{"compound": "TiTaW2", "space_group": "F-43m", "system": "(110) surface, 4.5 Å film", "method": "AM05", "density of states within about 0.2 eV of the Fermi level [states/eV per atom]": 1.375}